crystal; system; theory; remark; result
hydrogenated amorphous silicon carbide (SiC:H) with 42% H (modelled as Si40C44H60); reaction Si-C + H2 → Si-H + H-C of one molecule with one Si-C bond, at one 1.88 Å bond picked as typical, with the attacked Si bonded to 4 C, and the leaving C to 2 H and 2 Si at angles of 107°, 108° and 111° to the bond, in the product; r²SCAN+rVV10; the glass is a bond-switching model; "partial charge of the attacked silicon from Bader analysis 2.70 e; Bader charge q(C) of the leaving atom -0.70 e; Bader effective charge of the attacking H atom from the molecule -0.67 e; net Bader charge on the transferring H -0.01 e"
substitutional Al on an In site near the amorphous HfO2/amorphous In2O3 interface; 3.0 Å into the amorphous In2O3 from interface 1; TASK; "one site in one model; shallow levels aren't counted"; "q(EF = E_VBM), a-In2O3 2 e; stable charge state with the Fermi level at the conduction band minimum of a-In2O3 0.00 e"